Computed values

| Crystal | Symmetry | Method | Result |
|---|---|---|---|
| NaSrSb | F-43m | DFT-r2SCAN | average volume per atom 37 Å3/atom |
| LiCrMoCl7 | P2/c, monoclinic | DFT-r2SCAN | largest atom-resolved magnetic moment 2.68 Bohr magnetons; volume magnetization μ0M 0.13 T; energy gain of the FM state over the most stable alternative spin configuration -93 meV per magnetic atom |